Calculated properties

| Compound | Case | Theory | Remark | Result |
|---|---|---|---|---|
| bare TiN(100) | ordered monolayer of the phosphonic acid C8H19O3P (R-PO(OH)2 → RPO3* + H2, R = octyl), 3.74 molecules per nm², 1 per cell | optB88-vdW on rev-vdW-DF2 geometries | this kind of calculation missed its lab check; such changes were mostly too negative; noisy by about 0.05 eV | work function shift ΔΦ on coating 0.70 eV |
| OH-terminated α-quartz SiO2(0001) with 9.7 geminal OH groups per nm² | ordered monolayer of the aminosilane C15H35NOSi (O-H* + R-SiMe2(NMe2) → O-SiMe2R* + HNMe2, R = 11-hydroxyundecyl), 3.25 molecules per nm², 2 per cell | rev-vdW-DF2 | this kind of calculation missed its lab check; such changes were mostly too negative | vacuum level shift ΔE_vac on coating, excluding band bending -0.93 eV |
| (110) face of bare molybdenum | ordered monolayer of the amine C8H19N (R-NH2 → RNH2*, R = octyl), 3.58 molecules per nm², 1 per cell | rev-vdW-DF2 | this kind of calculation missed its lab check; such changes were mostly too negative | work function shift ΔΦ on coating -2.25 eV |
| clean monoclinic HfO2(-111) | ordered monolayer of the alcohol C10H5F17O (R-OH → RO* + H*, R = 1H,1H,2H,2H-perfluorodecyl, H* on a surface anion), 3.44 molecules per nm², 3 per cell | r2SCAN+rVV10 on rev-vdW-DF2 geometries | this kind of calculation missed its lab check; such changes were mostly too negative; protons moved, so the layer isn't quite the equation's product | vacuum level shift ΔE_vac on coating, excluding band bending 0.14 eV |
| clean anatase TiO2(101) surface | ordered monolayer of the carboxylic acid C9H18O2 (R-COOH → RCOO* + H*, R = octyl, H* on a surface anion), 3.45 molecules per nm², 2 per cell | optB88-vdW on rev-vdW-DF2 geometries | this kind of calculation missed its lab check; such changes were mostly too negative; protons moved, so the layer isn't quite the equation's product | vacuum level shift ΔE_vac on coating, excluding band bending -1.49 eV |
| (100) face of bare copper | ordered monolayer of the thiol C4H10S (R-SH → RS* + ½ H2, R = butyl), 4.51 molecules per nm², 2 per cell | r2SCAN+rVV10 on rev-vdW-DF2 geometries | this kind of calculation missed its lab check; without the metal adatoms that real thiolates bind; such changes were mostly too negative | work function shift ΔΦ on coating -1.43 eV |
| unfunctionalized Cu2O(111) | ordered monolayer of the phosphonic acid C6H2F5O3P (R-PO(OH)2 → RPO3H* + H*, R = pentafluorophenyl, H* on a surface anion), 2.15 molecules per nm², 2 per cell | r2SCAN+rVV10 on rev-vdW-DF2 geometries | this kind of calculation missed its lab check; such changes were mostly too negative; a non-stoichiometric surface may be more stable; a proton has passed between the heads, so the equation gives their average form; includes a rearrangement of the surface | vacuum level shift ΔE_vac on coating, excluding band bending 0.49 eV |
| (0001) face of bare ruthenium | ordered monolayer of the alkyne C6H10 (R-C≡CH → RCC* + ½ H2, R = butyl), 5.29 molecules per nm², 1 per cell | r2SCAN+rVV10 on rev-vdW-DF2 geometries | this kind of calculation missed its lab check; such changes were mostly too negative | work function shift ΔΦ on coating -1.53 eV |
| clean monoclinic WO3(001) | ordered monolayer of the sulfonic acid C10H5F17O3S (R-SO3H → RSO3* + H*, R = 1H,1H,2H,2H-perfluorodecyl, H* on a surface anion), 3.69 molecules per nm², 2 per cell | rev-vdW-DF2 | this kind of calculation missed its lab check; such changes were mostly too negative; protons moved, so the layer isn't quite the equation's product | vacuum level shift ΔE_vac on coating, excluding band bending 0.13 eV |
| H-passivated Si(111) surface with one H per top-layer Si | ordered monolayer of the alkyne C14H26 (Si-H* + R-C≡CH → Si-CH=CHR*, R = dodecyl), 3.91 molecules per nm², 2 per cell | optB88-vdW on rev-vdW-DF2 geometries | this kind of calculation missed its lab check; such changes were mostly too negative | vacuum level shift ΔE_vac on coating, excluding band bending -0.97 eV |
| (110) face of bare tungsten | ordered monolayer of the phosphonic acid C18H39O3P (R-PO(OH)2 → RPO3* + H2, R = octadecyl), 4.04 molecules per nm², 2 per cell | BEEF-vdW on rev-vdW-DF2 geometries | this kind of calculation missed its lab check; such changes were mostly too negative | work function shift ΔΦ on coating -1.58 eV |
| bare monoclinic ZrO2(-111) | ordered monolayer of the thiol C12H10S (R-SH → RS* + H*, R = biphenyl-4-yl, H* on a surface anion), 4.51 molecules per nm², 2 per cell | optB88-vdW on rev-vdW-DF2 geometries | this kind of calculation missed its lab check; such changes were mostly too negative; protons moved, so the layer isn't quite the equation's product | vacuum level shift ΔE_vac on coating, excluding band bending -1.02 eV |